Computed values

* MoO2Cl2 adsorbed on fluorinated wurtzite ZnO(0001), with 5.6 bridging F per nm², adsorbed as the whole molecule, 0.92 per square nanometre: r²SCAN+rVV10 (remark: the slab has an unscreened polarization field; a bond of the surface opens) shortest bond from adsorbate Cl to surface Zn 2.43 Å, shortest bond from adsorbate O to surface Zn 2.09 Å, shortest bond from adsorbate Mo to surface F 1.96 Å, largest change in Mo-Cl bond length on adsorption 0.176 Å, largest change in Mo-O bond length on adsorption 0.048 Å